Calculations on a Zn atom (bonded to 5 O; 3.55 Å from the defect) at interstitial H (charge -1; as a hydroxyl; nearest metals Zn at 2.4 Å, Zn at 2.4 Å, In at 2.6 Å, Zn at 2.7 Å and In at 2.9 Å) in a-InZnO (In:Zn = 1:5) with LAK on r²SCAN geometries (remark: such values missed their lab check; a learned potential made the glass; it may ionize in a larger cell; metals trap two of the electrons, and in HSE06 such forms are almost never as stable as charge +1) yield a quadrupole coupling C_Q of ⁶⁷Zn of -16.5 MHz. Calculations on a Zn atom (bonded to 4 O at 1.98 to 2.02 Å) in a-InZnO (In:Zn = 1:2) (defect-free quenched configuration #3) with r²SCAN with semicore states (remark: such values missed their lab check; a learned potential made the glass) yield a quadrupole coupling C_Q of ⁶⁷Zn of 44.6 MHz. Calculations on a Zn atom (bonded to 4 O; 3.38 Å from the defect) at interstitial H (charge -1; as a hydroxyl; nearest metals Zn at 2.6 Å, In at 2.7 Å, In at 3.0 Å, In at 3.1 Å and In at 3.1 Å) in amorphous In-Ga-Zn oxide (In:Ga:Zn = 2:1:1) with r2SCAN (remark: such values missed their lab check; a learned potential made the glass; metals trap two of the electrons, and in HSE06 such forms are almost never as stable as charge +1; includes a lasting rearrangement of the glass) yield a quadrupole coupling C_Q of ⁶⁷Zn of -15.1 MHz and a field-gradient asymmetry η of 0.80. Calculations on a Zn atom (bonded to 4 O; 3.63 Å from the defect) at an O vacancy holding two H (charge +2; as one H on metal and a hydroxyl; the missing O was bonded to 2 Ga and 1 Zn; nearest metals Ga at 1.9 Å, Ga at 1.9 Å, Ga at 2.9 Å, Zn at 3.0 Å and Zn at 3.3 Å) in a-GaZnO (Ga:Zn = 1:2) with HSE06 on r²SCAN geometries (remark: such values missed their lab check; a learned potential made the glass) yield a quadrupole coupling C_Q of ⁶⁷Zn of 32.0 MHz. Calculations on a Zn atom (bonded to 4 O; 3.08 Å from the defect) at an O vacancy holding one H (charge +1; as H on metal; the missing O was bonded to 1 In and 3 Zn; nearest metals In at 1.8 Å, Zn at 2.1 Å, Zn at 2.3 Å, Zn at 3.1 Å and Zn at 3.3 Å) in a-InZnO (In:Zn = 1:1) with r2SCAN (remark: such values missed their lab check; a learned potential made the glass; includes a lasting rearrangement of the glass) yield a quadrupole coupling C_Q of ⁶⁷Zn of 50.6 MHz and a field-gradient asymmetry η of 0.23. With LAK on r²SCAN geometries, we obtain for a Zn atom (bonded to 4 O at 1.89 to 2.02 Å) (the lower in coupling of 2 such) in In-Ga-Zn oxide (amorphous, 2:3:1 metal atomic ratio) (defect-free quenched configuration #6) (remark: such values missed their lab check; a learned potential made the glass; the sign means little, as η is near 1) a quadrupole coupling C_Q of ⁶⁷Zn of 14.8 MHz. With r2SCAN, we obtain for a Zn atom (bonded to 4 O; 3.43 Å from the defect) at an O vacancy with one H 2.1 Å away (charge -1; as H on metal; the missing O was bonded to 2 Ga and 1 Zn; the metals nearest to the vacant site are Ga at 1.4 Å, Ga at 1.4 Å, Zn at 2.1 Å, In at 3.1 Å and Zn at 3.1 Å) in In-Ga-Zn oxide (amorphous, 1:1:2 metal atomic ratio) (remark: such values missed their lab check; a learned potential made the glass; metals trap two of the electrons, and in HSE06 such forms are almost never as stable as charge +1) a quadrupole coupling C_Q of ⁶⁷Zn of -16.5 MHz and a field-gradient asymmetry η of 0.84. Calculations on a Zn atom (bonded to 3 O; to 4 O without the defect; 3.96 Å from the defect) at interstitial H (charge -1; as a hydroxyl; nearest metals Zn at 2.4 Å, Zn at 2.5 Å, Zn at 2.5 Å, Zn at 2.6 Å and Ga at 2.8 Å) in a-GaZnO (Ga:Zn = 1:5) with r2SCAN (remark: such values missed their lab check; a learned potential made the glass; metals trap two of the electrons, and in HSE06 such forms are almost never as stable as charge +1; includes a lasting rearrangement of the glass) yield a quadrupole coupling C_Q of ⁶⁷Zn of 48.7 MHz and a field-gradient asymmetry η of 0.27. With LAK on r²SCAN geometries, we obtain for a Zn atom (bonded to 4 O at 1.89 to 2.08 Å) in a-GaZnO (Ga:Zn = 5:1) (defect-free quenched configuration #8) (remark: such values missed their lab check; a learned potential made the glass) a quadrupole coupling C_Q of ⁶⁷Zn of -26.5 MHz. With r2SCAN, we obtain for a Zn atom (bonded to 4 O; 2.86 Å from the defect) at interstitial H (charge -1; as a hydroxyl; nearest metals Ga at 2.3 Å, Zn at 2.6 Å, Ga at 2.6 Å, In at 2.8 Å and Zn at 2.9 Å) in In-Ga-Zn oxide (amorphous, 1:4:1 metal atomic ratio) (remark: such values missed their lab check; a learned potential made the glass; metals trap two of the electrons, and in HSE06 such forms are almost never as stable as charge +1; includes a lasting rearrangement of the glass) a quadrupole coupling C_Q of ⁶⁷Zn of -25.5 MHz and a field-gradient asymmetry η of 0.30. With LAK on r²SCAN geometries, we obtain for a Zn atom (bonded to 4 O at 1.93 to 2.04 Å) in amorphous In-Ga-Zn oxide (In:Ga:Zn = 1:1:4) (defect-free, quenched sample 5) (remark: such values missed their lab check; a learned potential made the glass) a quadrupole coupling C_Q of ⁶⁷Zn of 19.9 MHz. Calculations on a Zn atom (bonded to 4 O; 3.10 Å from the defect) at an O vacancy holding one H (charge -1; as H on metal; the missing O was bonded to 3 In; nearest metals In at 1.9 Å, In at 2.0 Å, In at 2.7 Å, Zn at 3.0 Å and Zn at 3.1 Å) in a-InZnO (In:Zn = 2:1) with HSE06 on r²SCAN geometries (remark: such values missed their lab check; a learned potential made the glass; it may ionize in a larger cell; metals trap two of the electrons, and in HSE06 such forms are almost never as stable as charge +1) yield a quadrupole coupling C_Q of ⁶⁷Zn of 29.0 MHz. Calculations on a Zn atom (bonded to 4 O; 2.79 Å from the defect) at an O vacancy with one H 2.7 Å away (charge -1; as H on metal; the missing O was bonded to 2 In and 2 Zn; the metals nearest to the vacant site are In at 1.7 Å, Zn at 1.9 Å, In at 2.0 Å, Zn at 2.7 Å and Ga at 3.6 Å) in In-Ga-Zn oxide (amorphous, 5:1:6 metal atomic ratio) with LAK on r²SCAN geometries (remark: such values missed their lab check; a learned potential made the glass; it may ionize in a larger cell; metals trap two of the electrons, and in HSE06 such forms are almost never as stable as charge +1) yield a quadrupole coupling C_Q of ⁶⁷Zn of -25.7 MHz. With LAK on r²SCAN geometries, we obtain for a Zn atom (bonded to 5 O; 3.44 Å from the defect) at an O vacancy holding one H (charge -1; as H on metal; the missing O was bonded to 2 Ga and 1 Zn; nearest metals Ga at 1.6 Å, Zn at 1.7 Å, Ga at 1.9 Å, Ga at 2.9 Å and Zn at 3.4 Å) in amorphous In-Ga-Zn oxide (In:Ga:Zn = 1:3:2) (remark: such values missed their lab check; a learned potential made the glass; it may ionize in a larger cell; metals trap two of the electrons, and in HSE06 such forms are almost never as stable as charge +1) a quadrupole coupling C_Q of ⁶⁷Zn of -18.6 MHz. Calculations on a Zn atom (bonded to 4 O at 1.91 to 2.05 Å) in a-GaZnO (Ga:Zn = 2:1) (defect-free quenched configuration #8) with r²SCAN with semicore states (remark: such values missed their lab check; a learned potential made the glass; the sign means little, as η is near 1) yield a quadrupole coupling C_Q of ⁶⁷Zn of -19.7 MHz. Calculations on a Zn atom (bonded to 4 O and 1 H; to 4 O without the defect; 2.22 Å from the defect) at an O vacancy with one H 4.0 Å away (charge -1; as H on metal; the missing O was bonded to 2 Ga and 2 Zn; the metals nearest to the vacant site are Ga at 1.3 Å, Zn at 1.8 Å, Zn at 2.0 Å, Zn at 3.1 Å and Ga at 3.6 Å) in In-Ga-Zn oxide (amorphous, 1:3:6 metal atomic ratio) with HSE06 on r²SCAN geometries (remark: such values missed their lab check; a learned potential made the glass; metals trap two of the electrons, and in HSE06 such forms are almost never as stable as charge +1; includes a lasting rearrangement of the glass) yield a quadrupole coupling C_Q of ⁶⁷Zn of 22.1 MHz. With LAK on r²SCAN geometries, we obtain for a Zn atom (neighbours O at 1.86 and 1.97 Å; H at 1.57 Å; nearest metal Ga at 2.99 Å; 1.57 Å from the defect) at an O vacancy with one H 3.7 Å away (charge -1; as H on metal; the missing O was bonded to 1 In and 2 Zn; the metals nearest to the vacant site are In at 1.7 Å, Zn at 1.8 Å, Zn at 1.9 Å, Zn at 2.5 Å and Zn at 3.2 Å) in amorphous InGaZnO₄ with a low mass density of 5.24 g cm⁻³ (remark: such values missed their lab check; a learned potential made the glass; metals trap two of the electrons, and in HSE06 such forms are almost never as stable as charge +1) a quadrupole coupling C_Q of ⁶⁷Zn of 52.3 MHz and a field-gradient asymmetry η of 0.52. Calculations on a Zn atom (bonded to 4 O; 3.17 Å from the defect) at interstitial H (charge +1; as a hydroxyl; nearest metals Zn at 2.4 Å, Zn at 2.5 Å, In at 2.6 Å, In at 2.9 Å and Zn at 2.9 Å) in a-InZnO (In:Zn = 1:3) with r2SCAN (remark: such values missed their lab check; a learned potential made the glass; includes a lasting rearrangement of the glass) yield a quadrupole coupling C_Q of ⁶⁷Zn of -9.4 MHz and a field-gradient asymmetry η of 0.61. Calculations on a Zn atom (bonded to 4 O; to 5 O without the defect; 2.59 Å from the defect) at an O vacancy with one H 2.4 Å away (charge -1; as H on metal; the missing O was bonded to 2 In, 1 Ga and 1 Zn; the metals nearest to the vacant site are In at 1.5 Å, In at 1.8 Å, Zn at 2.6 Å, Ga at 2.9 Å and Zn at 3.7 Å) in In-Ga-Zn oxide (amorphous, 5:1:3 metal atomic ratio) with HSE06 on r²SCAN geometries (remark: such values missed their lab check; a learned potential made the glass; it may ionize in a larger cell; metals trap two of the electrons, and in HSE06 such forms are almost never as stable as charge +1) yield a quadrupole coupling C_Q of ⁶⁷Zn of -25.8 MHz. Calculations on a Zn atom (neighbours O at 1.89, 1.96 and 2.05 Å; H at 1.61 Å; nearest metal In at 2.93 Å; 1.61 Å from the defect) at interstitial H (charge -1; as H on metal; nearest metals Zn at 1.6 Å, In at 1.9 Å, In at 3.0 Å, In at 3.4 Å and In at 3.5 Å) in In-Ga-Zn oxide (amorphous, 3:1:1 metal atomic ratio) with LAK on r²SCAN geometries (remark: such values missed their lab check; a learned potential made the glass; usually not the lowest form at this charge) yield a quadrupole coupling C_Q of ⁶⁷Zn of -24.2 MHz and a field-gradient asymmetry η of 0.65. Calculations on a Zn atom (bonded to 5 O; 3.57 Å from the defect) at an O vacancy holding two H (charge +2; as one H on metal and a hydroxyl; the missing O was bonded to 3 In and 1 Zn; nearest metals In at 2.0 Å, Zn at 2.3 Å, In at 2.4 Å, In at 2.8 Å and Zn at 2.8 Å) in In-Ga-Zn oxide (amorphous, 2:1:3 metal atomic ratio) with HSE06 on r²SCAN geometries (remark: such values missed their lab check; a learned potential made the glass; the sign means little, as η is near 1) yield a quadrupole coupling C_Q of ⁶⁷Zn of -14.9 MHz. With r2SCAN, we obtain for a Zn atom (with a share of the trapped electrons; neighbours O at 1.93, 2.00 and 2.12 Å; nearest metal Ga at 2.56 Å; 1.77 Å from the defect) at an O vacancy (charge 0; the missing O was bonded to 1 Ga and 2 Zn; nearest metals Ga at 1.5 Å, Zn at 1.8 Å, Zn at 2.1 Å, Ga at 2.8 Å and Ga at 3.3 Å) in a-GaZnO (Ga:Zn = 1:1) (remark: such values missed their lab check; a learned potential made the glass) a quadrupole coupling C_Q of ⁶⁷Zn of 20.3 MHz and a field-gradient asymmetry η of 0.60. With HSE06 on r²SCAN geometries, we obtain for a Zn atom (bonded to 4 O; 3.48 Å from the defect) at interstitial H (charge -1; as H on metal; nearest metals Zn at 1.6 Å, Zn at 1.8 Å, Zn at 2.9 Å, In at 3.3 Å and Ga at 3.5 Å) in In-Ga-Zn oxide (amorphous, 1:2:1 metal atomic ratio) (remark: such values missed their lab check; a learned potential made the glass; usually not the lowest form at this charge; includes a lasting rearrangement of the glass) a quadrupole coupling C_Q of ⁶⁷Zn of 21.9 MHz. Calculations on a Zn atom (bonded to 5 O at 1.90 to 2.18 Å) in In-Ga-Zn oxide (amorphous, 3:2:1 metal atomic ratio) (defect-free quenched configuration #8) with LAK on r²SCAN geometries (remark: such values missed their lab check; a learned potential made the glass) yield a quadrupole coupling C_Q of ⁶⁷Zn of 8.9 MHz.